4H-SiC (space group P6₃mc), B(Si)-B(C) associate, 4H polytype, charge -1, spin 1/2, on the hexagonal site of Si and the quasi-cubic site of C, about Cs symmetry, nucleus: C with 1 B at 1.70 Å and 3 Si at 1.89 to 1.91 Å, 2.94 Å from the atom with the most spin by r2SCAN on HSE06 geometries -> net spin on the atom (in its Voronoi cell) 0.041 electrons